Calculated properties

Task: estimate the B2GP-PLYP-D3(BJ)//ωB97X-D3(BJ) result for the gas-phase ion-pair formation e⁻ + InCl2(OSiMe3) → InCl(OSiMe3)⁺ + Cl⁻ + e⁻ (remark: not checked against measurements).
Answer: 0 K thermochemical limit for the reaction 7.67 eV

Q: What does CCSD(T)//ωB97X-D3(BJ) give for the gas-phase dissociative ionization e⁻ + ZnH(NEtMe) → Zn(NEtMe) + H⁺ + 2 e⁻ (remark: not checked against measurements)?
A: The 0 K thermochemical limit for the reaction is 17.12 eV.

Q: What does B2GP-PLYP-D3(BJ)//ωB97X-D3(BJ) give for the dissociation of an isolated B(SiCl3)Cl2 molecule into B(SiCl3)Cl and Cl⁻ upon capture of a free electron (remark: not checked against measurements)?
A: The 0 K thermochemical limit for the reaction is 1.51 eV.

Q: What does r2SCAN-D4//ωB97X-D3(BJ) give for the gas-phase dissociative ionization e⁻ + WO2I2 → WO2I⁺ + I + 2 e⁻ (remark: not checked against measurements)?
A: The 0 K thermochemical limit for the reaction is 12.36 eV.

Q: What does ωB97M-V//ωB97X-D3(BJ) give for the gas-phase dissociative ionization e⁻ + Mn(EtCp) → Mn + EtCp⁺ + 2 e⁻ (remark: not checked against measurements; unsure, as CCSD(T) disagrees; a ground state's spin is unsure)?
A: The 0 K thermochemical limit for the reaction is 10.01 eV.

Q: What does CCSD(T)//ωB97X-D3(BJ) give for the gas-phase ion-pair formation e⁻ + PH2Et → PHEt⁺ (rearranged) + H⁻ + e⁻ (remark: not checked against measurements)?
A: The 0 K thermochemical limit for the reaction is 10.70 eV.

Task: estimate the r2SCAN-D4//ωB97X-D3(BJ) result for the gas-phase dissociative ionization e⁻ + HfCl(NMe2)2 → Hf(NMe2)2 + Cl⁺ + 2 e⁻ (remark: not checked against measurements).
Answer: 0 K thermochemical limit for the reaction 18.63 eV

Task: estimate the B2GP-PLYP-D3(BJ)//ωB97X-D3(BJ) result for dissociative electron attachment to gas-phase Ga(GeH3)Cl2 yielding Ga(GeH3)Cl⁻ + Cl (remark: not checked against measurements).
Answer: 0 K thermochemical limit for the reaction 1.97 eV

Q: What does r2SCAN-D4//ωB97X-D3(BJ) give for the gas-phase dissociative ionization e⁻ + TaO(OMe)2 → TaO(OMe) + OCH3⁺ (rearranged) + 2 e⁻ (remark: not checked against measurements)?
A: The 0 K thermochemical limit for the reaction is 12.43 eV.

Task: estimate the CCSD(T)//ωB97X-D3(BJ) result for the dissociation of an isolated GeH3I molecule into GeH2I and H⁻ upon capture of a free electron (remark: not checked against measurements).
Answer: 0 K thermochemical limit for the reaction 2.75 eV

Q: What does r2SCAN-D4//ωB97X-D3(BJ) give for the gas-phase dissociative ionization e⁻ + BMe2(OH) → BMe(OH) + CH3⁺ + 2 e⁻ (remark: not checked against measurements)?
A: The 0 K thermochemical limit for the reaction is 14.22 eV.

Q: What does PBE0-D3(BJ)//ωB97X-D3(BJ) give for the electron-induced heterolytic cleavage ZnCl2 → ZnCl⁺ + Cl⁻ in the gas phase (remark: not checked against measurements)?
A: The 0 K thermochemical limit for the reaction is 9.77 eV.

Q: What does r2SCAN-D4//ωB97X-D3(BJ) give for the gas-phase dissociative ionization e⁻ + NHEt → C2H5⁺ + NH + 2 e⁻ (parent molecule: ethylaminyl radical) (remark: not checked against measurements)?
A: The 0 K thermochemical limit for the reaction is 11.50 eV.

Q: What does r2SCAN-D4//ωB97X-D3(BJ) give for the gas-phase ion-pair formation e⁻ + Mo(PhEt)(CO)2 → Mo(PhEt)(CO)⁻ + CO⁺ + e⁻ (PhEt: ethylbenzene) (remark: not checked against measurements)?
A: The 0 K thermochemical limit for the reaction is 15.34 eV.

Q: What does B2GP-PLYP-D3(BJ)//ωB97X-D3(BJ) give for the gas-phase EI fragmentation CoOF + e⁻ → [CoF]⁺ + O + 2e⁻ (remark: not checked against measurements)?
A: The 0 K thermochemical limit for the reaction is 13.25 eV.

Task: estimate the r2SCAN-D4//ωB97X-D3(BJ) result for the dissociation of an isolated PHCl molecule into PH and Cl⁻ upon capture of a free electron (remark: not checked against measurements).
Answer: 0 K thermochemical limit for the reaction -0.19 eV

Q: What does B2GP-PLYP-D3(BJ)//ωB97X-D3(BJ) give for the gas-phase ion-pair formation e⁻ + GeMe2(CF3) → GeMe(CF3)⁻ + CH3⁺ + e⁻ (remark: not checked against measurements)?
A: The 0 K thermochemical limit for the reaction is 10.44 eV.

Task: estimate the ωB97M-V//ωB97X-D3(BJ) result for the dissociation of an isolated C2H5Br molecule into CH3CHBr and H⁻ upon capture of a free electron (parent molecule: bromoethane) (remark: not checked against measurements).
Answer: 0 K thermochemical limit for the reaction 3.40 eV

Task: estimate the B2GP-PLYP-D3(BJ)//ωB97X-D3(BJ) result for the dissociation of an isolated SiH3I molecule into SiH3 and I⁻ upon capture of a free electron (remark: not checked against measurements).
Answer: 0 K thermochemical limit for the reaction 0.19 eV

Q: What does PBE0-D3(BJ)//ωB97X-D3(BJ) give for the gas-phase dissociative ionization e⁻ + Al(iPr)Cl → AlCl⁺ + iPr + 2 e⁻ (remark: not checked against measurements)?
A: The 0 K thermochemical limit for the reaction is 10.25 eV.

Task: estimate the B2GP-PLYP-D3(BJ)//ωB97X-D3(BJ) result for the gas-phase dissociative electron attachment e⁻ + Ru(chd) → Ru⁻ + chd (chd: 1,3-cyclohexadiene) (remark: not checked against measurements; an atom's spin-orbit lowering may be too small).
Answer: 0 K thermochemical limit for the reaction 1.76 eV

Task: estimate the B2GP-PLYP-D3(BJ)//ωB97X-D3(BJ) result for the gas-phase dissociative electron attachment e⁻ + Mo(NtBu)F → Mo(NtBu)⁻ + F (remark: not checked against measurements; spin-contaminated).
Answer: 0 K thermochemical limit for the reaction 5.62 eV

Task: estimate the PBE0-D3(BJ)//ωB97X-D3(BJ) result for the gas-phase dissociative ionization e⁻ + Mo(MeCp)(CO)(NO) → Mo(MeCp)(CO) + NO⁺ + 2 e⁻ (remark: not checked against measurements; a ground state's spin is unsure).
Answer: 0 K thermochemical limit for the reaction 12.92 eV

Task: estimate the r2SCAN-D4//ωB97X-D3(BJ) result for the electron-induced heterolytic cleavage TiClBr2 → TiClBr⁺ + Br⁻ in the gas phase (remark: not checked against measurements).
Answer: 0 K thermochemical limit for the reaction 8.57 eV